Task: estimate the r2SCAN+rVV10//rev-vdW-DF2 result for Ti(CH3)Cp adsorbed on Si-terminated C54-TiSi2(111) (remark: the same calculation in rev-vdW-DF2 missed its lab check).
Answer: E$_{form}$ (ref. Ti(s), CH$_4$(g), H$_2$(g)) 5.16 eV

Task: estimate the PBE0-D3(BJ) on r2SCAN+rVV10 geometries result for the reaction Si-Si + H2O → Si-OH + H-Si of one molecule with one Si-Si bond in amorphous Si$_{40}$C$_{44}$H$_{60}$ (SiC:H, [H] = 42 at.%) (one typical scissile bond of 2.31 Å, first coordination shell of the attacked Si: 1 H, 2 C, 1 Si, of the leaving Si: 2 C, 2 Si at 103°, 113° and 114° from the bond) (remark: the same calculation in r2SCAN+rVV10 missed its lab check on reaction energies; the glass is a bond-switching model).
Answer: reaction energy ΔE referenced to the isolated molecule and the bare glass, negative if favorable 0.41 eV

Task: estimate the ωB97M-V//ωB97X-D3(BJ) result for gaseous YMeCl2 (name: dichloro(methyl)yttrium).
Answer: C 2p component of the MO emptied upon vertical ionization 73 %, Y 4d component of the MO emptied upon vertical ionization 6 %, Cl 3p component of the MO emptied upon vertical ionization 4 % and root-mean-square (RMS) radius of the orbital from which the electron is removed in vertical ionization 1.5 angstrom

Q: What does HSE give for an Au-for-In substitution in indium gallium zinc oxide (ZnInGaO$_4$) (R3m)?
A: The upper limit of the stable charge-state range is 2 e and the lower end of the stable charge-state range is -1 e.

Q: What does scalar-relativistic Hartree-Fock give for the isolated neutral Cl–Mn diatomic system (lowest state found, impact parameter b = 0, vs. E$_{cm}$) (remark: not checked against measurements)?
A: The closest-approach distance at 1 eV is 1.734 angstrom, the closest-approach distance at 3 eV is 1.655 angstrom, the closest-approach distance at 10 eV is 1.481 angstrom, the closest-approach distance at 30 eV is 1.221 angstrom, the closest-approach distance at 100 eV is 0.922 angstrom and the closest-approach distance at 300 eV is 0.699 angstrom.

Task: estimate the HSE06 on r2SCAN+rVV10 geometries result for an antiparallel two-layer stack with ZrS$_2$ below, PtSe$_2$ above and atomic planes ordered AbC AcB from the bottom up (stacking sequence read from the bottom up, capital letters denote anions, lattice-matched by strain) (remark: not checked against measurements).
Answer: theoretical electronic band gap 0.97 eV

Task: estimate the non-spin-polarized r2SCAN+rVV10//rev-vdW-DF2 result for the reaction PhEt* → cyclo[C(CHCH3)CHCHCHCHCH]* + H* on Ru(0001) (PhEt: ethylbenzene) (remark: the same calculation in rev-vdW-DF2 missed its lab check; these minima needn't be the lowest).
Answer: forward barrier height from the neighboring reactant-side minimum to the saddle point 0.081 eV and E$_{TS}$ − E(local minimum just after the TS) 0.623 eV

Task: estimate the PBE0-D3(BJ)//ωB97X-D3(BJ) result for dissociative electron capture by gaseous CH$_2$FCH$_2$ to form atomic hydrogen and CH$_2$FCH⁻ (a loose cluster of fragments) (parent molecule: 2-fluoroethyl radical) (remark: not checked against measurements).
Answer: thermochemical threshold at 0 K 2.63 eV

Q: What does rev-vdW-DF2//r2SCAN+rVV10 give for dimethylbis(methylcyclopentadienyl)hafnium adsorbed on OH-terminated amorphous Ta$_2$O$_5$ (4.7 OH nm⁻²) (simulation cell cross-section 1.27 nm²) (remark: not checked against measurements; one patch of a glass that a learned potential made; the slab has a lower form)?
A: The E$_{ads}$ of the molecule (negative = bound) is -1.21 eV.

Task: estimate the r2SCAN ΔSCF on r2SCAN+rVV10 geometries result for an N atom (in C6H4N3; bonded to N and C; accepting an H bond from O) of reacted benzotriazole (split into C6H4N3 (on Zr) and H (on O)) on hydroxyl-covered monoclinic ZrO$_2$($\bar{1}$11) with a bridging OH density of 4.5 × 10¹⁴ cm⁻² (0.75 nm⁻² coverage) (remark: its lab check passed, but had no case like this; other products may be lower).
Answer: N 1s BE (vs. E$_{vac}$ of the adsorbate-free surface, one-point calibration to experiment) 404.08 eV

Q: What does ωB97M-V//ωB97X-D3(BJ) give for the gas-phase dissociation LuOCl → LuO + Cl (remark: not checked against measurements)?
A: The D_0 is 4.55 eV.

Task: estimate the rev-vdW-DF2 result for the reaction 2 Co(CH2CHCH2)(CO)3(g) + SiHCl3(g) → Co2Si(s) + C2H4(g) + 2 C2H2(g) + 6 CO(g) + 3 HCl(g) (remark: this method missed its lab check, putting depositions too far uphill).
Answer: ΔE$_{rxn}$ (electronic) 10.65 eV, ΔG at 200 °C with each gas at 1 bar 3.77 eV, ΔG at 300 °C with each gas at 1 bar 2.49 eV and ΔG at 400 °C with each gas at 1 bar 1.22 eV

Task: estimate the ωB97M-V/SMD//B3LYP-D4 result for the cleavage of the Si-Si bond in the Si model cluster SiH$_2$(SiH$_3$)-SiH$_3$ by HO$_2$⁻ in aqueous solution with retention of the anion's O-O bond (3 additional explicit water molecules, 1 M etchant, associative mechanism) (remark: this method missed its lab check; rough, as its top isn't a saddle).
Answer: contribution of the gas-phase electronic energy to Δ‡G at T = 25 °C -48.7 kJ mol⁻¹, solvation part of ΔG$_{act}$ (continuum model, T = 25 °C) 60.3 kJ mol⁻¹, zero-point component ΔE$_{ZPE}$ of the Gibbs activation energy at 25 °C 2.6 kJ mol⁻¹, thermal contribution to the activation enthalpy (excluding zero-point energy) at 25 °C 1.7 kJ mol⁻¹ and ΔG‡ − ΔH‡ at 25 °C (entropic term, −TΔS‡) 46.3 kJ mol⁻¹

Q: What does transition-state theory on optB88-vdW//r2SCAN+rVV10 give for HfI4 adsorbed on TiN(111) + 1 ML O (next-layer N sites) + 1/3 ML H (on O) (simulation cell cross-section 0.93 nm²) (remark: not checked against measurements)?
A: The Arrhenius E$_a$ for molecular desorption at 250 °C is 1.36 eV, the log10 k$_{des}$ (k$_{des}$ in s⁻¹) for desorption of the intact molecule at 150 °C is 1.8, the log10 k$_{des}$ (k$_{des}$ in s⁻¹) for desorption of the intact molecule at 250 °C is 4.9, the log10 k$_{des}$ (k$_{des}$ in s⁻¹) for desorption of the intact molecule at 350 °C is 7.0 and the log10 k$_{des}$ (k$_{des}$ in s⁻¹) for desorption of the intact molecule at 450 °C is 8.5.

Task: estimate the r2SCAN+rVV10 with spin–orbit coupling result for a vacancy of Hf beside a vacancy of S in free-standing monolayer 1T-HfS2 (remark: one charge is never the lowest in HSE06 (negative U); such values missed their lab check).
Answer: E(2+/+) - E$_{VBM}$ 0.41 eV, E$_{CBM}$ - E(2+/+) 1.15 eV, Fermi-level position of the +2/+1 charge-state transition, with the vacuum level as zero -6.23 eV, E(+/0) - E$_{VBM}$ -0.18 eV, E$_{CBM}$ - E(+/0) 1.74 eV and Fermi-level position of the +1/0 charge-state transition, with the vacuum level as zero -6.82 eV

Task: estimate the PBEsol on rescaled r2SCAN geometries result for a free-standing (100) nanofilm (thickness 1.24 nm) of cobalt disilicide (CoSi$_2$) (Fm$\bar{3}$m) (9 atomic planes, Si termination on each side, ordered N adsorption on the top surface at 7.1 atoms nm⁻²) (remark: not checked against measurements).
Answer: adsorption energy per N atom relative to ½ N$_2$ (negative = bound, no ZPE) -1.03 eV